Computed values

formula; symmetry; method; result
Zn5AuPd2; I4/mmm; r²SCAN; "magnitude of the Au quadrupole coupling constant 20.5 MHz; highest NQR transition frequency for Au 10.2 MHz"
NaP; P212121; r²SCAN; "root-mean-square displacement of Na along one axis at 298 K 0.167 angstrom; root-mean-square displacement of P along one axis at 298 K 0.122 angstrom"